Simulation summary

## Pt1 Sn2 [#225], in the unit cell of PtAl₂
DFT (PBE) results
average nearest-neighbor distance ⟨dNN⟩: 2.574 Å
mean distance between the tin site and the 4 closest atoms: 2.574 Å

## Bi1 Na1 Se2 [#166], in the unit cell of AgBiSe₂
DFT (PBEsol) results
average nearest-neighbor distance ⟨dNN⟩: 2.867 Å
mean distance between the sodium site and the 6 closest atoms: 2.858 Å